Calculations on the 24 Zn atoms in amorphous oxide of Ga and Zn in the atomic ratio 2:1 (defect-free, quenched sample 7) with DFT-r2SCAN (remark: such values missed their lab check; a learned potential made the glass) yield an avg. ⁶⁷Zn QCC magnitude (C_Q, all sites) of 25.5 MHz, an average absolute nuclear quadrupole coupling constant (C_Q) of ⁶⁷Zn for the 21 sites with 4-fold oxygen coordination of 26.4 MHz and an average absolute nuclear quadrupole coupling constant (C_Q) of ⁶⁷Zn for the 3 sites with 5-fold oxygen coordination of 19.4 MHz.